formula	symmetry	system	method	density of states within about 0.4 eV of the Fermi level [states/eV per atom]
Ti6Hf2C5	#8	neutral Hf vacancy (3-fold site), supercell size: 26 atoms	PBEsol	0.607
NbCs2ClI5	#107	Cl-site Br, 1 of 4 replaced	HSE06	0.345